Within PBEsol + Boltzmann transport with a constant mean free path, tetragonal yttrium disilicide (DFT-r2SCAN optimised crystal structure) (remark: not checked against measurements) is found to have a transverse ordinary magnetoresistance Δρ/ρ_0 (three-axis mean, B × mean free path = 100 T·nm) of 1.9 %, a transverse ordinary magnetoresistance Δρ/ρ_0 (three-axis mean, B × mean free path = 1000 T·nm) of 66 %, a longitudinal orbital MR ratio [ρ(B) − ρ(0)]/ρ(0) at Bℓ = 100 T nm, three-axis mean of 1.3 % and a longitudinal orbital MR ratio [ρ(B) − ρ(0)]/ρ(0) at Bℓ = 1000 T nm, three-axis mean of 28 %.
Within transition-state theory on rev-vdW-DF2 on r2SCAN+rVV10 geometries, one H2O molecule in organosilicate glass (SiCOH) with CH2 as a quarter of its bridges (modelled as Si32C16O48H32) (remark: not checked against measurements; the glass is a bond-switching model; uncertain by an order of magnitude or more; a real film may be far more permeable) is found to have a 5-cell median of log₁₀ permeability at 200 °C in the dilute limit, with permeability in mol·m/(m²·s·Pa) of -17.5 and a 5-cell median of log₁₀ permeability at 400 °C in the dilute limit, with permeability in mol·m/(m²·s·Pa) of -16.6.
Within r2SCAN, oxygen vacancy (V_O) in the vicinity of the Al2O3/Al0.25Ga0.75N(0001) interface (amorphous Al2O3 on Al0.25Ga0.75N(000-1) (N face), interface no. 2, 1.1 Å from the interface into the Al2O3, site with 3 Al nearest neighbours) (remark: one site in one model; the defect moves or rebonds away from this site; the same calculation in HSE06 missed its lab check) is found to have an effective Hubbard correlation energy U of the defect at charge 0 of 2.35 eV.
Cu single atom + V_S(top) in free-standing 1T-ZrS2 monolayer (at the saddle point for penetration through the sheet) was studied in r2SCAN+rVV10 (remark: the spin state depends on the k-mesh), where its atomic moment of copper by Hirshfeld analysis equals 0.00 μ_B and its total spin magnetic moment equals 1 μ_B.
A F interstitial defect (F(i)) in quartz (silicon(IV) oxide) (No. 154) (charge +1, atom: O with 1 F at 1.47 Å and 2 Si at 1.79 Å, 1.5 Å from the defect) was studied in r2SCAN (remark: metastable, as the same atoms form a lower defect; a lower, rearranged state exists), where its ground-state q_Bader(O) equals -0.81 e.
a single Au adatom on one layer of pseudomorphic Au on Ru(0001) was studied in r2SCAN+rVV10 (remark: the added element's arrangement is assumed), where its nearest-neighbor Au distance at the saddle point of the minimum-barrier hop equals 2.68 Å, its height above the topmost atom of the clean surface at the saddle point of the lowest-barrier hop equals 2.21 Å, its Bader charge at the saddle point of the lowest-barrier hop equals -0.09 e and its abs(μ_spin) on the adatom (Hirshfeld, easiest-hop saddle) equals 0.00 μ_B.
the gas-phase dissociative electron attachment e⁻ + PH2(OtBu) → PH2⁻ + OtBu was studied in CCSD(T)//ωB97X-D3(BJ) (remark: not checked against measurements), where its thermochemical onset at 0 K equals 2.17 eV.
One Cl2 molecule in amorphous sp²-bonded BN (at one cell's lowest site, centred 3.2 Å from the nearest atom of the undisturbed glass, closest contact Cl to N 2.85 Å, at rest) was studied in r2SCAN+rVV10 (remark: the glass is a bond-switching model; for the intact gas, which may also react with the glass), where its highest harmonic frequency of the guest (host atoms fixed) equals 420 cm^-1, its harmonic wavenumber ν̃ of the 2nd highest guest mode in a rigid glass matrix equals 140 cm^-1, its ω_harm of the guest (3rd highest mode, fixed host) equals 130 cm^-1, its ω_harm of the guest (4th highest mode, fixed host) equals 100 cm^-1, its ω_harm of the guest (5th highest mode, fixed host) equals 70 cm^-1 and its ω_harm of the guest (6th highest mode, fixed host) equals 60 cm^-1.